Calculated properties

| Compound | Symmetry | System | Theory | ΔEf [eV per atom] | lab value |
|---|---|---|---|---|---|
| MnIrGa | I-4m2 | - | r²SCAN | -0.35 | - |
| Mg₂SiO₄ (magnesium orthosilicate) | Pnma | - | r²SCAN | -2.80 | formation enthalpy = -2175.7 kJ/mol (olivine, 298.15 K) |
| V₅MnN₃H | Cm | - | r²SCAN | -0.86 | - |
| Cu2MoO3 | P1 | - | r²SCAN | -1.34 | - |
| RbIn3Al4Se8 | P1 | - | r²SCAN+rVV10 | -0.93 | - |
| WBeC | Pnma | - | r²SCAN | 0.21 | - |
| Mo₂SnO₈ | C2/m | spin-unpolarized | r²SCAN+U | -1.88 | - |
| Mn₂Ba₂O₅ | C2 | - | r²SCAN | -2.58 | - |
| Ni₂ScLi₃ | P-1 | - | r²SCAN | -0.19 | - |
| AuCuSe | Pnma | - | r²SCAN+rVV10 | -0.11 | - |
| MoPt₂O₇ | P2₁/c | - | GGA-PBEsol | -1.10 | - |
| Mn₃Mo₄Ti | R-3m | - | r²SCAN | 0.10 | - |
| YIF8 | P21 | - | r²SCAN+rVV10 | -2.78 | - |
| SnZrSiO₆ | C2/m | - | r²SCAN+rVV10 | -2.93 | - |
| ZrAlScSe₅ | C2/m | - | r²SCAN+rVV10 | -1.49 | - |
| MgSiCO5 | Pmmn | - | r²SCAN+rVV10 | -2.36 | - |